Computed values

We ran PET-MAD-S 1.6 (machine-learned potential) on Al5PAs4 (Imm2, no. 44) and found that its ΔHf is -0.64 eV/atom.

We ran PBE on the C_i^× defect in GeSi4C4Sn (Cm, no. 8) (30-atom cell, from the pure elements) and found that its defect formation energy is 2.96 eV.

We ran LDA on the (0001) surface of ilmenite TiMgO3 (9.2 Å film) and found that its E_vac − E_CBM is 2.46 eV.

When LiBeP (P4/nmm) is calculated with PBE+D3(BJ), the computed band gap Eg is 1.15 eV.

We ran LDA on the (100) surface of intermetallic Co2Cu (C2/m, no. 12) (9.0 Å film) and found that its magnetic moment per atom is 1.01 Bohr magnetons per atom.

When the (11-20) surface of Ga2CO (P3m1, no. 156) (9.9 Å film) is calculated with PBEsol, the surface energy σ is 1.18 J m⁻².

We ran r2SCAN on intermetallic TiNbRu4Al2 (P4/mmm, no. 123) and found that its a-axis length is 4.316 Å and its c is 6.108 Å.

When the hafnium silicide Hf5Si3 (P63/mcm, no. 193) is calculated with PBE, the a-axis length is 7.886 Å and the c is 5.503 Å. Measurements on Hf5Si3 (P63/mcm) find a = 7.89, c = 5.558 Å (Mn5Si3 type).